{"formula": "4H-SiC", "sg": "P63mc, no. 186", "xc": "DFT (PBEsol)", "remark": "doubtful: it includes the strain energy of another functional's geometry", "relative energy vs. the P3m1 polymorph [meV per atom]": -450.8}